First-principles data

rhombohedral Ti2Pd2Sn (0001) [R-3m, No. 166], 4.7 Å thin film; vdW-DF (remark: doubtful: it includes the strain energy of another functional's geometry); surface energy σ: 1.56 J m-2
Cu11Ga3 [Pm], neutral Cu vacancy (site 4 of 6), 28-atom cell, Ga-rich; DFT-HSE06 (remark: doubtful: it includes the strain energy of another functional's geometry); ΔEf: 0.63 eV